Simulation summary

[HSE06-D3(BJ)//r²SCAN+rVV10 with a CCSD(T) cluster correction] (10-10) face of α-quartz SiO2 carrying 7.6 vicinal silanol groups per nm², etch step (*O)3SiF + HF(g) → (*O)2SiF2 + *OH (HF breaking the Si-O back bond, with a neighbouring group of the surface as the proton's relay), simulation box with 1.31 nm² in-plane area (remark: r2SCAN+rVV10 missed its lab check on barriers): ΔE‡ relative to the adsorbed reactants = 1.97 eV, ETS (relative to separated reactants) = 1.34 eV, energy barrier for the reverse reaction = 1.65 eV
[B2GP-PLYP-D3(BJ)//ωB97X-D3(BJ)] gas-phase dissociative electron attachment e⁻ + Nb(O)HEt2 → Nb(O)HEt + C2H5⁻ (remark: not checked against measurements): thermodynamic threshold energy at 0 K = 3.20 eV
[harmonic transition-state theory on optB88-vdW//rev-vdW-DF2] decomposition of CH3CH2I* into CH2CH2I* and H* over Ru(0001) with MeCp preadsorbed at 1.9 × 10¹⁴ cm⁻², slab area 1.59 × 10⁻¹⁴ cm² per cell (remark: the same calculation in rev-vdW-DF2 missed its lab check on clean surfaces' barriers; the saddle is mainly another motion than the bond's breaking; further bonds break past the saddle): log10 of the forward rate coefficient in s⁻¹ at 200 °C = 12.3, log10 of the forward rate coefficient in s⁻¹ at 300 °C = 12.3, log10 of the forward rate coefficient in s⁻¹ at 400 °C = 12.4
[harmonic transition-state theory on optB88-vdW//rev-vdW-DF2] surface reaction SiI3OCH3_ad → SiI2OCH3_ad + I_ad on Si-terminated NbSi2(10-12) in the presence of 11.7 coadsorbed O per nm², slab area 1.53 × 10⁻¹⁴ cm² per cell (remark: the same calculation in rev-vdW-DF2 missed its lab check on clean surfaces' barriers; the surface itself rearranges; the layer has a lower arrangement that the search missed; the layer rearranges into a higher form than its reference, and a lower one may exist; may include a further rebuilding of the surface): log10 of the forward rate coefficient in s⁻¹ at 200 °C = 7.3, log10 of the forward rate coefficient in s⁻¹ at 300 °C = 8.2, log10 of the forward rate coefficient in s⁻¹ at 400 °C = 8.9
[DFT (r2SCAN)] amorphous indium gallium oxide with an atomic In:Ga ratio of 1:5, Ga atom (neighbours O at 1.81, 1.82, 1.89 and 1.95 Å; nearest metal In at 3.16 Å; 2.56 Å from the defect) at interstitial H (charge +1; as a hydroxyl; nearest metals Ga at 2.4 Å, Ga at 2.5 Å, Ga at 2.6 Å, In at 2.8 Å and Ga at 2.8 Å) (remark: such values missed their lab check; a learned potential made the glass): C_Q(⁷¹Ga) = -26.5 MHz, asymmetry ηQ of the quadrupole coupling tensor = 0.76
[HISS] O-vacancy defect near the interface between Al2O3 and Si(001), 6.7 Å into the amorphous Al2O3 from interface 1, the upper (001) face of Si against Al2O3, total charge +1, reaction: H in the O vacancy → the vacancy + H on a nearby anion (remark: one path at one site in one model; not checked against measurements): activation energy of the forward reaction = 2.57 eV, barrier height for the reverse reaction = 0.42 eV, ΔE_rxn = 2.15 eV
[rev-vdW-DF2//r²SCAN+rVV10] Si(100)-(2×1), with one I on each dimer atom, etch step (*Si)2(*SiI)SiI + Br(g) → (*Si)2SiIBr + *SiI• (Br• breaking the Si-Si dimer bond), 1.18 nm² cell (remark: r2SCAN+rVV10 missed its lab check on barriers; includes the strain of a crowded layer; semilocal DFT tends to lower or remove radicals' barriers; without the halogen atom's spin-orbit coupling): ETS relative to the separated reactants = 0.14 eV
[DFT (r2SCAN)] zinc-blende cadmium telluride, F_Te defect, total spin moment of 1 μB in the 0 charge state and 0 μB in the -1 charge state (remark: one charge is never the lowest (negative U); it has rearranged away from the named sites): generalized coordinate change ΔQ, charge states 0/-1 = 8.24 amu^½ Å, largest atomic displacement between the 0 and -1 charge states = 0.66 Å
[DFT (r2SCAN)] O_i defect in amorphous In-Ga-Zn oxide, cation ratio In:Ga:Zn = 1:3:6, charge -2, as an oxide ion, with O bonded to Ga at 1.84 Å, Zn at 1.89 Å, Zn at 2.08 Å (remark: a learned potential made the glass): highest harmonic frequency from a partial Hessian of the defect atoms only = 609 cm^-1, net Bader charge of that oxygen atom = -1.29 e
[PBE0-D3(BJ)/SMD//B3LYP-D4 with no outer waters] aqueous conversion of [Pt(C6H5N3)(OH)4(H2O)] (octahedral, singlet, ligand bound by 1 ring N, protonated at ring N) to [Pt(C6H4N3)(OH)3(H2O)2] (octahedral, singlet, ligand bound by 1 ring N), balanced by liquid water; ligand, in any protonation state: benzotriazole (remark: not checked against measurements): change in standard Gibbs free energy at 25 °C = 2.2 kJ/mol
[rev-vdW-DF2] bare Ir(111) surface, band of the symmetric C-H stretch of CH3 bonded to Ir (one mode per cell) at the reacting site after the step SiMe3* → SiMe2* + Me* (earlier: SiMe3(NMe2) dissociates at its bond to NMe2), computational cell 1.0 nm² in area (remark: the product may have lower forms): bond length averaged over the stretching bonds = 1.101 Å
[DD-PBE0 on HSE06 geometries] sapphire (aluminum oxide), Ca_Al–Cl_O, charge +2, spin 1, about C1 symmetry, nucleus: Cl with 3 Al at 2.14 to 2.25 Å and 1 Ca at 2.50 Å, part of the defect, 6.03 Å from the atom with the most spin: ³⁵Cl quadrupole coupling constant = -13.5 MHz, spin density integrated over the atom's Voronoi cell = 0.006 electrons